Computed values

Task: estimate the r²SCAN on HSE06 geometries result for a germanium–oxygen divacancy (V_Ge–V_O) in quartz-type germanium oxide (charge +1, spin 1/2, about C1 symmetry, nucleus: Ge with 4 O at 1.74 to 1.75 Å, 4.42 Å from the atom with the most spin).
Answer: CQ(⁷³Ge) 6.22 MHz and spin density integrated over the atom's Voronoi cell -0.001 electrons